DFT results

Crystal & Symmetry & Functional & Remark & Enthalpy of mixing ΔH_mix from the Cmmm end members Ca2Cu3O5 and Ca2Co3O5 [meV atom⁻¹] \\
\hline
orthorhombic CuCo2Ca2O5 & #38 & MACE-MPA-0 (machine-learned potential) & doubtful: the cell and its end members may not have kept one structure & -3.201 \\